formula & symmetry & functional & ΔH_mix relative to Cs2MgCdAs2 (P-4m2) and Cs2MgCdSb2 (P-4m2) [meV/atom] \\
\hline
Cs2MgCdSbAs & I212121 & LDA & 11.23 \\